Crystal; Method; Remark; Mass density ρ_m [g/cm³]; Mean coordination number; Average bond distance [Å]; Formation energy per atom [eV per atom]
W-Ti-Cu-Al glass (24 at.% Ti, 19 at.% Cu and 14 at.% Al, balance W); DFT (r2SCAN); a learned potential made the glass; 11.42; 12.5; 2.808; 0.154
W-Y glass (33 at.% Y, balance W); DFT (r2SCAN); a learned potential made the glass; 11.92; 12.4; 3.095; 0.431